Simulation summary

HSE06 hybrid DFT predicts that HfV$_{3}$N$_{4}$ (Pm$\bar{3}$m) has an average DOS within approximately ±0.4 eV of the Fermi level of 0.599 states/eV per atom. PET-OMat-S (machine-learned potential) predicts that Ca$_{2}$Ir$_{2}$Al (Immm) has a volume of 20.8 A^3/atom.